{"compound": "amorphous In-Ga-Zn oxide (In:Ga:Zn = 10:1:1)", "method": "r²SCAN", "remark": "a learned potential made the glass", "percentage of O atoms with coordination number 3 [%]": 36, "percentage of O atoms with coordination number 4 [%]": 64, "percentage of O atoms with coordination number 5 [%]": 0}